DFT results

Crystal & Space group & Theory & Result \\
\hline
iron ditelluride & #194 & LDA & net spin moment 0.64 μ_B/atom \\
spinel Co$_2$AlO$_4$ & - & r²SCAN & volume per atom 9.8 Å³/atom \\